DFT results

| Crystal | System | Functional | Remark | ¹¹⁵In C_Q [MHz] |
|---|---|---|---|---|
| low-density amorphous InGaZnO4 (5.24 g/cm³) | In atom (bonded to 6 O; 3.83 Å from the defect) at an O vacancy (charge +2; the missing O was bonded to 1 In, 1 Ga and 2 Zn; nearest metals In at 2.3 Å, Zn at 2.4 Å, Zn at 2.5 Å, Ga at 2.8 Å and Zn at 3.4 Å) | LAK on r²SCAN geometries | such values missed their lab check, which had only other elements; a learned potential made the glass | -285 |